the gas-phase reaction Ni(CO)3(NMe3) → Ni(CO)3 + NMe3 | a collision-limit estimate on ωB97M(2)//PBE0-D3(BJ) (remark: not checked against measurements) | log10 of the upper-bound first-order rate constant (s⁻¹) in the high-pressure limit at 200 °C: 5.5 | log10 of the upper-bound first-order rate constant (s⁻¹) in the high-pressure limit at 300 °C: 7.8 | log10 of the upper-bound first-order rate constant (s⁻¹) in the high-pressure limit at 400 °C: 9.5